Simulation summary

BP (F-43m) with a substitutional cadmium concentration of 1.3×10²¹ cm⁻³ (3.12% of the boron sublattice) (periodic array of neutral dopants, at the undoped r2SCAN lattice, site symmetry -43m) was studied in DFT (r2SCAN) (remark: not checked against measurements), where its mean nearest-neighbor distance of Cd equals 2.297 Å, its displacement of Cd from the lattice site equals 0.00 Å and its mean nearest-neighbor distance of the replaced atom in the undoped host equals 1.964 Å.